First-principles data

When ReOsGaGe2 (space group I4mm) is calculated with r2SCAN+rVV10, the density is 13.79 g/cm³, the energy above competing phases is 191 meV/atom, the cohesive energy is 5.46 eV/atom and the states at Fermi level is 0.13 per eV per atom.

We ran r²SCAN on Ru2ZrSb (space group I4/mmm) and found that its density is 10.24 g/cm³, its energy above competing phases is 122 meV/atom, its cohesive energy is 5.70 eV/atom and its states at Fermi level is 0.30 per eV per atom.

When Bi2O3 (space group I-43m) is calculated with r²SCAN, the density is 8.91 g/cm³, the energy above competing phases is 277 meV/atom and the cohesive energy is 3.62 eV/atom. When Bi2O3 (P21/c) is measured, the cohesive energy is 1735.6 kJ/mol (298.15 K, enthalpy of atomisation at 298 K). When Bi2O3 (bismite, P21/c) is measured, the density is 9.37 g/cm³.

When KIO3 (space group R3c) is calculated with r²SCAN, the density is 4.00 g/cm³, the energy above competing phases is -93 meV/atom and the cohesive energy is 3.12 eV/atom. Experiment gives KIO3 (monoclinic) a density of 3.93 g/cm³ (305 K).

When Ba3Nb6Si4O26 (space group P31m) is calculated with r²SCAN, the density is 4.51 g/cm³, the energy above competing phases is -17 meV/atom and the cohesive energy is 6.63 eV/atom.

When ordered CdSbAs0.25P0.75 (space group C2) is calculated with r²SCAN, the density is 5.15 g/cm³, the energy above competing phases is 61 meV/atom and the cohesive energy is 2.36 eV/atom.

When Li3LaBi2Te2O12 (space group I41/acd) is calculated with r²SCAN, the density is 6.74 g/cm³, the energy above competing phases is -1 meV/atom and the cohesive energy is 4.46 eV/atom.

We ran r2SCAN+rVV10 on Pt2HfS6 (space group P-31m) and found that its density is 6.69 g/cm³, its energy above competing phases is 84 meV/atom and its cohesive energy is 4.97 eV/atom.